DFT results

* β-Si3N4 (P6_3/m, #176), Se_N defect, in its lowest form at each charge: HSE (remark: a doubtful state; its two charges lie on unlike sites or axes; not checked against measurements) Fermi level above E_V at which the stable charge state changes between -1 and -3, for a hydrostatic volume change of -1.5% 4.427 eV, Fermi level above E_V at which the stable charge state changes between -1 and -3, for a hydrostatic volume change of +1.5% 4.647 eV, ε(-1/-3) − E_VBM at +2% biaxial (001) strain 5.150 eV, CTL (-1/-3) from the valence band edge at -1% strain, [100] uniaxial loading, most favourable orientation 4.457 eV, CTL (-1/-3) from the valence band edge at +1% strain, [100] uniaxial loading, most favourable orientation 4.635 eV